Relaxed structures from a DFT study of Mg at the coincidence interface of Mo(110) with N-terminated wurtzite AlN(000-1)

They can include metastable forms and reference structures, such as a clean host or a free molecule. Learned potentials proposed many of the starting structures, and made any amorphous part.

A slab (Al40MgMo72N40, net moment 4.3 μB), relaxed in r2SCAN with the first 32 atoms held:
153
Lattice="-2.7286 7.7175 0 -10.9142 0 0 0 0 34.56" pbc="T T F"
N -8.164 2.907 13.831
N -2.707 2.907 13.831
N -10.884 4.419 13.782
N -5.427 4.419 13.782
N -8.126 5.993 13.817
N -2.669 5.993 13.817
N -10.852 7.528 13.809
N -5.396 7.528 13.809
N -10.875 1.337 13.861
N -5.418 1.337 13.861
Al -9.093 4.477 14.441
Al -3.636 4.477 14.441
Al -11.752 5.965 14.443
Al -6.295 5.965 14.443
Al -9.059 1.349 14.467
Al -3.602 1.349 14.467
Al -11.819 2.879 14.457
Al -6.362 2.879 14.457
Al -9.062 7.506 14.5
Al -3.604 7.506 14.5
Mo -10.664 1.088 16.959
Mo -5.207 1.088 16.959
Mo -9.786 6.134 17.048
Mo -4.329 6.134 17.048
Mo -7.94 1.014 17.072
Mo -2.483 1.014 17.072
Mo -8.805 3.602 17.067
Mo -3.348 3.602 17.067
Mo -11.526 3.683 17.09
Mo -6.069 3.683 17.09
Mo -12.526 6.201 17.091
Mo -7.07 6.201 17.091
Mg -5.407 1.305 5.034
N -3.75 1.344 6.386
N -6.274 2.793 6.374
N -9.008 7.638 6.391
N -11.831 2.883 6.498
N -11.78 6.001 6.5
N -6.358 5.961 6.477
N -9.058 1.356 6.597
N -9.066 4.448 6.599
N -3.619 4.43 6.598
N -3.644 7.532 6.596
Al -10.904 1.406 6.95
Al -2.7 2.808 6.891
Al -8.047 2.897 6.923
Al -10.95 4.429 6.899
Al -5.488 4.421 6.884
Al -2.626 5.987 6.934
Al -8.124 6.067 6.886
Al -10.807 7.486 6.894
Al -5.522 7.522 6.878
Al -5.423 1.365 7.28
N -10.857 1.337 8.885
N -8.127 2.9 8.869
N -2.708 2.883 8.872
N -10.863 4.433 8.879
N -5.421 4.412 8.87
N -8.165 5.996 8.864
N -2.704 5.977 8.873
N -10.849 7.547 8.872
N -5.415 7.55 8.863
N -5.414 1.352 9.083
Al -9.057 1.352 9.424
Al -11.802 2.893 9.378
Al -9.069 4.447 9.407
Al -3.62 4.428 9.412
Al -11.789 5.99 9.365
Al -6.338 5.984 9.353
Al -3.617 7.522 9.415
Al -3.576 1.352 9.491
Al -6.349 2.921 9.498
Al -9.082 7.498 9.487
N -11.809 2.883 11.334
N -9.07 4.442 11.338
N -3.617 4.442 11.342
N -11.801 5.988 11.316
N -6.341 5.988 11.313
N -3.611 7.526 11.339
N -9.075 1.356 11.355
N -3.606 1.353 11.396
N -6.361 2.895 11.395
N -9.075 7.514 11.383
Al -10.883 1.347 11.898
Al -5.423 1.342 11.911
Al -8.17 2.903 11.916
Al -2.693 2.908 11.908
Al -10.887 4.435 11.861
Al -5.426 4.447 11.883
Al -8.137 5.979 11.897
Al -2.684 5.987 11.884
Al -10.881 7.522 11.9
Al -5.409 7.518 11.898
Mo -9.752 2.329 19.231
Mo -7.005 2.326 19.226
Mo -4.294 2.329 19.231
Mo -1.548 2.326 19.226
Mo -7.94 4.907 19.246
Mo -2.482 4.907 19.246
Mo -11.582 7.488 19.214
Mo -8.84 7.492 19.232
Mo -6.125 7.488 19.214
Mo -3.383 7.492 19.231
Mo -10.652 4.918 19.254
Mo -5.194 4.918 19.254
Mo -10.658 1.05 21.461
Mo -5.201 1.05 21.461
Mo -7.931 1.052 21.461
Mo -2.473 1.052 21.461
Mo -11.569 3.624 21.466
Mo -8.837 3.618 21.464
Mo -6.112 3.624 21.466
Mo -3.38 3.618 21.464
Mo -12.481 6.197 21.467
Mo -9.754 6.201 21.463
Mo -7.024 6.197 21.467
Mo -4.297 6.201 21.463
Mo -9.748 2.339 23.698
Mo -7.021 2.336 23.695
Mo -4.291 2.339 23.698
Mo -1.564 2.336 23.695
Mo -10.659 4.907 23.699
Mo -7.932 4.913 23.697
Mo -5.202 4.907 23.699
Mo -2.475 4.913 23.697
Mo -11.569 7.484 23.696
Mo -8.842 7.483 23.696
Mo -6.112 7.484 23.696
Mo -3.385 7.484 23.696
Mo -10.66 1.052 25.938
Mo -7.931 1.051 25.939
Mo -5.203 1.052 25.938
Mo -2.474 1.051 25.939
Mo -11.57 3.626 25.938
Mo -8.84 3.622 25.938
Mo -6.112 3.626 25.938
Mo -3.383 3.622 25.938
Mo -12.48 6.196 25.937
Mo -9.75 6.197 25.939
Mo -7.022 6.196 25.937
Mo -4.293 6.197 25.939
Mo -9.751 2.34 28.063
Mo -7.021 2.338 28.063
Mo -4.294 2.34 28.063
Mo -1.564 2.338 28.063
Mo -10.659 4.909 28.063
Mo -7.931 4.911 28.064
Mo -5.202 4.909 28.063
Mo -2.474 4.911 28.064
Mo -11.57 7.483 28.063
Mo -8.84 7.481 28.063
Mo -6.113 7.483 28.063
Mo -3.383 7.481 28.063
